First-principles data

[HSE06 on r2SCAN geometries] InGaZnO4 (amorphous, quench rate = 270 K/ps), O atom (bonded to 2 Ga and 1 Zn; 3.44 Å from the defect) at interstitial H (charge +1; as a hydroxyl; nearest metals Ga at 2.3 Å, Ga at 2.5 Å, In at 3.2 Å, Ga at 3.4 Å and In at 3.5 Å) (remark: such values missed their lab check; a learned potential made the glass; includes a lasting rearrangement of the glass): ¹⁷O quadrupolar coupling constant C_Q = -4.47 MHz